Q: What does TASK on r2SCAN+rVV10 geometries give for a shorted capacitor of polar (Pca21) Hf0.5Zr0.5O2 (001) between W(110) electrodes (8 cation planes thick, ordered alloy, bcc W strained to fit the film, abrupt single-domain model, polarization counted from cubic fluorite, with Ta in place of all the outermost cations and 1/2 O added for each outermost cation at its top interface, at the bottom electrode) (remark: the same calculation in r2SCAN+rVV10 missed its lab check; includes any change in the interface's bonding)?
A: The change in the interfacial barrier EC − EF on ferroelectric switching (P away from minus toward the electrode) is -0.59 eV.